[GGA-PBEsol] S diffusion along the coincidence interface of Cu(111) with β-Si₃N₄(0001), coincidence-site match of 9:1 surface cells, θ = 0°, Si₃N₄ strain -0.3%, -0.3% (remark: the same calculation in r2SCAN missed its lab check; an idealized interface): energy difference between the substitutional S–vacancy pair on Cu sites and the most stable state of S there = 0.29 eV, ΔE_int for S (interstitial or interstitialcy, relative to the most stable S state there) = 0.40 eV